First-principles data

formula  space group  case  functional  remark  result
β-Si3N4(0001), 6.0 nm⁻² NH2 + 6.0 nm⁻² NH, + 2.7 nm⁻² HCl  -  one impact of a neutral 25 eV Ar atom, incident along the normal, aimed at a point 0.1 Å from the highest Si atom, on a line that passes 1.66 Å from H 4.3 Å above the top and 1.73 Å from N 3.3 Å above the top, slab at 0 K, depths below the host's highest atom, negative above it  r²SCAN molecular dynamics  one trajectory, not a mean  distance from the projectile to its nearest atom (at 37.7 fs) 2.26 Å; distance from the projectile to its nearest atom (at 44.3 fs) 1.85 Å; distance from the projectile to its nearest atom (at 54.4 fs) 1.78 Å; distance from the projectile to its nearest atom (at 71.3 fs) 2.33 Å; distance from the projectile to its nearest atom (at 137.3 fs) 2.48 Å; distance from the projectile to its nearest atom (at 242 fs) 2.35 Å
GaN (0001) slab carrying 0.75 F per top Ga plus 3.8 adsorbed HF per nm²  -  1.05 nm² cell  r²SCAN+rVV10  a rebuilt layer, which a real surface needn't reach; the polar slab has an unscreened field  mean Bader charge (added H bonded to 1 N) 0.48 e; mean H-N bond length (added H bonded to 1 N) 1.022 Å
α-Al2O3  R-3c  N on O's site next to a vacancy of O, net spin 1 μB at charge +2 and 0 μB at charge +1, in a metastable form at charge +1  DD-r²SCAN  -  transition level above valence band (+2/+1) 3.19 eV; transition level below conduction band (+2/+1) 6.96 eV
a-InZnO (In:Zn = 1:5)  -  O atom (of a hydroxyl; neighbours Zn at 1.99 Å (which has 4 O), Zn at 2.00 Å (4 O), Zn at 2.08 Å (4 O); H at 0.977 Å; 0.98 Å from the defect) at interstitial H (charge +1; as a hydroxyl; nearest metals Zn at 2.5 Å, Zn at 2.5 Å, Zn at 2.5 Å, Zn at 2.6 Å and Zn at 2.7 Å)  LAK with a full core hole on r²SCAN geometries  such values missed their lab check; a learned potential made the glass  shift of the onset of the O K-edge absorption (relative to the same atom without the defect) 2.28 eV; shift of the centroid of the O K-edge absorption (relative to the same atom without the defect) 1.04 eV
Zr-doped wurtzite AlN with Zr on 6.25% of cation sites and charge-compensating vacancies on 2.08% of cation sites  -  (0001) film at +1% biaxial strain, one quasi-random Al44Zr3N48 cell, lowest unconstrained path found for polarization reversal in 48 formula units  r²SCAN+rVV10  not checked against measurements  switching barrier 75.3 meV per formula unit
pristine (-111) facet of m-HfO2  -  one impact of a neutral 25 eV Ne atom, incident along the normal, on a line that passes 0.80 Å from O 1.2 Å below the top and 1.59 Å from Hf 1.2 Å below the top, slab at 0 K, depths below the host's highest atom, negative above it  r²SCAN molecular dynamics  one trajectory, not a mean  kinetic energy of the slab (at 27.1 fs) 10.01 eV; kinetic energy of the slab (at 35.6 fs) 9.26 eV; kinetic energy of the slab (at 68 fs) 8.75 eV; kinetic energy of the slab (at 100.6 fs) 9.23 eV; kinetic energy of the slab (at 127.2 fs) 8.45 eV; kinetic energy of the slab (at 211.2 fs) 9.56 eV
ZnTe  -  complex formed by a vacant zinc site and a phosphorus substitutional on tellurium, in its lowest form at each charge  HSE06  not checked against measurements  change in formation energy at a hydrostatic volume change of -1.5% (charge -1, Fermi level at the valence band top) -61 meV; change in formation energy at a hydrostatic volume change of +1.5% (charge -1, Fermi level at the valence band top) 43 meV; change in formation energy at -2% biaxial strain in the (001) plane in the most favourable orientation (charge -1, Fermi level at the valence band top) -313 meV; change in formation energy at +2% biaxial strain in the (001) plane in the most favourable orientation (charge -1, Fermi level at the valence band top) -136 meV; change in formation energy at -1% strain under uniaxial stress along [110] in the most favourable orientation (charge -1, Fermi level at the valence band top) -126 meV; change in formation energy at +1% strain under uniaxial stress along [110] in the most favourable orientation (charge -1, Fermi level at the valence band top) -41 meV
Cu/Zr(0001) (single adatom, B step, triangular microfacet)  -  -  transition-state theory on r²SCAN+rVV10 with PBEsol's prefactor  this method missed its lab check on barriers; the slab's magnetism may be an artefact  rate per path of descending the step by a hop (25 °C) 0.033 s⁻¹; rate per path of descending the step by a hop (100 °C) 20 s⁻¹; rate per path of descending the step by a hop (250 °C) 29000 s⁻¹; rate per path of descending the step by a hop (400 °C) 1.7e+06 s⁻¹